Calculated properties

According to r²SCAN, the (310) face of Tl3Pd5 (No. 63) has a work function φ of 4.17 eV.